Calculated properties

1. low-density a-InGaZnO4 model with ρ = 5.53 g·cm⁻³, In atom (bonded to 6 O; 3.42 Å from the defect) at interstitial H (charge -1; as a hydroxyl; nearest metals In at 2.6 Å, Ga at 2.6 Å, Ga at 3.1 Å, In at 3.3 Å and Ga at 3.4 Å): r2SCAN (remark: such values missed their lab check, which had only other elements; a learned potential made the glass; metals trap two of the electrons, and in HSE06 such forms are almost never as stable as charge +1) ¹¹⁵In NMR quadrupolar coupling parameter C_Q 191 MHz, asymmetry η_Q of the quadrupole coupling tensor 0.41